formula	case	functional	remark	Si 2p3/2 core-electron binding energy (CEBE) from the adsorbate-free substrate's vacuum level on a scale anchored to one measured line [eV]	XPS chemical shift of Si 2p3/2 from the substrate component [eV]
bare Si(100) in the p(2×2) buckled-dimer reconstruction	surface Si atom (bonded to 3 Si, and to Ti of the adsorbate; 0.1 Å below the adsorbate-free surface's top heavy atom; one of 2 alike) beside reacted TiBr4 (split into Br3Ti (on Si) and Br (on Si)), adsorbed at a surface density of 0.85 × 10¹⁴ per cm²	PBEsol ΔSCF on r2SCAN+rVV10 geometries	its lab check passed, but had no case like this; other products may be lower	104.18	-0.16
dried amorphous SiO₂ substrate with exposed, strained silicon sites and 1.4 × 10¹⁴ free OH groups per cm²	surface Si atom (bonded to 3 O, and to C of the adsorbate; 1.4 Å below the adsorbate-free surface's top heavy atom) beside reacted AlMe3 (split into C2H6Al (on O) and CH3 (on Si)), adsorbed at a surface density of 0.69 × 10¹⁴ per cm²	PBEsol ΔSCF on r2SCAN+rVV10 geometries	its lab check passed, but had no case like this; one small patch, and a learned potential made the glass; the surface is metastable, as it has a lower form; other products may be lower	108.46	-0.11